Simulation summary

ordered In0.5Ga1.5Sb (space group P-3m1, no. 164) | SevenNet-l3i5 (machine-learned potential) (remark: doubtful: the cell and its end members may not have kept one structure) | formation energy referenced to the P63/mmc phases of In2Sb and Ga2Sb 7.165 meV/atom